FeCoAs4 (P2/m), Pb substituting for As (next to 1 As, 2 Co and 1 Fe), 1 in 16 / hybrid DFT (HSE06) (remark: doubtful: the average over energy may be far from the value at the Fermi level itself, and can even change the other way) / density of states within about 0.4 eV of the Fermi level: 0.131 states/eV per atom